When Ca2N (R-3m) is measured, a = 3.638 Å (anti-CdCl2 type). When Ca2N [R-3m] is calculated with PBEsol, the lattice parameter a is 3.557 Å and the length of lattice vector c is 19.05 Å.